DFT results

| Compound | Space group | Case | Method | Mean atomic volume [Å³ per atom] |
|---|---|---|---|---|
| intermetallic TaWIrNi5 | Amm2 | - | DFT-r2SCAN | 12 |
| intermetallic Fe3Co2 | P-3m1 | - | DFT-PBEsol | 12 |
| Y2Ag2MgGa2 | P-1 | C2/m order | DFT-PBEsol | 21 |
| LaZnGeI | R-3m | - | rev-vdW-DF2 | 29 |